First-principles data

- β-BaZn2As2 (I4/mmm), (101) surface, 11.7 Å film: PBE+D3(BJ) EA 4.00 eV
- ordered W0.5Mo0.5Te2 (Cm), isolated sheet, 2 monolayers: DFT-PBEsol (remark: doubtful) EA 3.84 eV
- In3GaTe4 (I-42m), (100) surface, 16.4 Å film: DFT (r2SCAN) EA 4.51 eV
- wurtzite indium arsenide (P6_3mc), (10-10) facet, thickness t = 14.9 Å: PBEsol+D3 EA 4.28 eV; vs expt.: InAs (F-43m): electron affinity = 4.9 eV (300 K)